Simulation summary

At the r²SCAN+D3(BJ) level, a two-dimensional crystal of monoclinic WMoTe4 [Cm] (1 layer) shows a cleaving energy of 0.4 J/m2.
At the HSE06@PBE level, a two-dimensional crystal of rhombohedral PbPTe3 [R-3] (1 layer) shows an IP of 5.4 eV.
According to PET-OMAD-S (machine-learned potential), the (100) tetragonal LaPd2Al2 surface [P4/nmm] (8.8 Å film) has a surface energy γ of 1.1 J/m2.
According to GGA-PBE, high tridymite (SiO2) has a lattice parameter along the a axis of 5.306 Å, a c-axis lattice parameter of 8.660 Å, a density of 1.890 g/cm³, a mean NN distance of 1.624 Å and an average distance d_avg from Si to the 4 nearest atoms of 1.624 Å. Experimentally, it has a = 5.03, c = 8.22 Å (high tridymite, above 200 C) and a density of 2.2 g/cm³ (high tridymite, high-temperature form).
According to PBE+D3(BJ), a neutral As-on-P antisite in Al3PAs2 [Imm2] (30-atom cell, from the pure elements) (remark: doubtful: it includes the strain energy of another functional's geometry) has a ΔEf of 0.3 eV.
According to vdW-DF, trigonal TaSSe [P3m1] (remark: doubtful) has a density of states within about 0.4 eV of the Fermi energy of 0.645 states/eV per atom.
At the r²SCAN level, the (11-20) surface of HfZrSe4 [R-3m] (9.9 Å film) shows a mean NN distance of 2.619 Å, an extent of the slab's atomic coordinates along the surface normal of 9.278 Å and a shortest nearest-neighbor distance of 2.609 Å.
According to optB88-vdW, neutral Sn on the Cu site in tetragonal SnCuO2 [P4mm] (32-atom cell, from the pure elements) (remark: doubtful: it includes the strain energy of another functional's geometry) has a ΔEf of -1.8 eV.